When the reaction (Cp)* → cyclo[CCHCHCHCH]* + H* on Si-terminated PtSi(011) (axes b < a < c) is calculated with harmonic transition-state theory on optB88-vdW//rev-vdW-DF2 (remark: the same calculation in rev-vdW-DF2 missed its lab check on barriers; no saddle, as the path falls straight to the products), the log10 k_fwd (s⁻¹) at 200 °C is 0.5, the log10 k_fwd (s⁻¹) at 300 °C is 2.8, the log10 k_fwd (s⁻¹) at 400 °C is 4.5 and the log10 k_b (s⁻¹ per site, unit coverages) at 300 °C is -0.1.
We ran ωB97M-V//ωB97X-D3(BJ) on the gas-phase oxidative addition of Si2H6 to RhCl(PF3)2 to form Rh(SiH3)2Cl(PF3)2 and found that its Eckart tunnelling correction κ for the highest-energy TS at 100 °C is 1, its Eckart tunnelling correction κ for the highest-energy TS at 200 °C is 1, its Eckart tunnelling correction κ for the highest-energy TS at 300 °C is 1 and its Eckart tunnelling correction κ for the highest-energy TS at 400 °C is 1.
We ran HISS on a regular Zn-O bond near the interface of amorphous Al2O3 on amorphous InGa3Zn2O8 (0.5 Å into the amorphous InGa3Zn2O8 from interface 2, total charge 0, reaction: among the atoms of Zn-O + H2O, a step that breaks O-Al, Al-O and O-H and forms In-O, O-Al and O-H) (remark: one path at one site in one model; a more direct path may be much lower; not checked against measurements) and found that its saddle-point energy relative to the neutral site and H2O at infinite separation is 0.75 eV.
We ran CCSD(T)//PBE0-D3(BJ) on the gas-phase reaction InCl2(OEt) → InCl2(OH) + C2H4 (remark: not checked against measurements) and found that its enthalpy of reaction at 298 K is 50.2 kJ/mol.
When Hg on Zr's site in monoclinic ZrO2 [P21/c] (net spin 1 μB at charge -1 and 0 μB at charge -2) is calculated with DD-r2SCAN (remark: one charge is never the lowest (negative U); the carrier changes its orbital on the way; the host also self-traps holes; such barriers missed their lab check, and real ones can be far lower), the non-radiative hole-capture barrier by Marcus theory, starting from charge state -2 is 0.16 eV.
When C on O's site next to C on Si's site in α-quartz SiO2 [P3221] (charge +1, spin 1/2, about C1 symmetry, nucleus: O with 2 Si at 1.60 to 1.62 Å, 2.79 Å from the atom with the most spin) is calculated with r2SCAN on HSE06 geometries, the oxygen-17 quadrupole coupling constant (QCC) is -4.66 MHz and the spin-up minus spin-down electron count in the atom's Voronoi cell is 0.016 electrons.
We ran LAK on r2SCAN geometries on amorphous indium-gallium oxide (3:1 In:Ga) (pristine structure) (remark: such values missed their lab check, which had only other elements; a learned potential made the glass) and found that its per-sample mean magnitude of the ¹¹⁵In nuclear quadrupole coupling constant C_Q, averaged across 4 quenched samples is 205 MHz, its lowest per-sample mean magnitude of the ¹¹⁵In nuclear quadrupole coupling constant C_Q across 4 quenched samples is 193 MHz, its mean absolute ¹¹⁵In quadrupolar coupling constant C_Q (maximum of 4 quenched samples) is 217 MHz and its scatter (1σ) of the mean size of the quadrupole coupling C_Q of ¹¹⁵In (over 4 quenched samples) is 12 MHz.
When substitutional As at the Si site 2.1 Å below the Ru/Si-terminated CsCl-type RuSi(110) surface is calculated with rev-vdW-DF2 (remark: this method missed its lab check on pure metals), the ΔE_sub (As from AsH3(g) − 3/2 H2(g), Si to Si(s)) is 0.59 eV and the segregation energy ΔE_seg referenced to a like site 4.2 Å beneath the surface (negative values favour this site) is 0.02 eV.